{"compound": "near-interfacial V_O defect containing 2 added F atoms, a-Al₂O₃ on a-InGaZnO₄", "system": "in the amorphous Al₂O₃, 2.0 Å away from interface 2", "method": "DFT-r2SCAN", "remark": "one site in one model; a lower structure may be missing; not checked against measurements", "total energy gain from adding 2 free F atoms, with the Fermi level at the top of the valence band of amorphous InGaZnO₄ [eV]": 6.06, "binding energy against dissociation into 2 free F atoms (positive = bound), at E_F = E_V + E_g/2 of amorphous InGaZnO₄ [eV]": 7.57, "total energy gain from adding 2 free F atoms, with the Fermi level at the bottom of the conduction band of amorphous InGaZnO₄ [eV]": 9.08}
{"compound": "an O vacancy with added 2 F near the interface of amorphous SiO2 on amorphous InGaZnO4", "system": "1.2 Å into the amorphous InGaZnO4 from interface 2", "method": "DFT-r2SCAN", "remark": "one site in one model; not checked against measurements", "binding energy against dissociation into 2 free F atoms (positive = bound), with charge 0 conserved [eV]": 9.50, "total energy gain from adding 2 free F atoms, with the Fermi level at the bottom of the conduction band of amorphous InGaZnO₄ [eV]": 9.50}